Dissolved Ta in Nb4N3 (I4/mmm) (rich limits set by the pure elements or spontaneous vacancies, ignoring other compounds) was studied in PBEsol on r2SCAN geometries (remark: the same calculation in r2SCAN missed its lab check), where its equilibrium E$_{a}$ for Nb-vacancy-assisted diffusion from the ground-state site, Nb-rich equals 5.57 eV and its activation energy for Nb-vacancy-mediated diffusion at equilibrium under N-rich conditions, referenced to the most stable site equals 3.54 eV.